First-principles data

At the HSE06 level, a pair made of substitutional Bi and the Cl interstitial (Bi$_{Si}$–Cl$_{i}$) in Si (total magnetic moment 0 μB for q = +2 and 1 μB for q = +1) (remark: one charge is never the lowest (negative U); the pair isn't bound at some charges; such energies were too low in their lab check) shows a vertical photoionization energy for electron emission from charge state +1 of 0.73 eV and a vertical optical emission energy, defect to valence band, charge +1 before capture of 0.41 eV.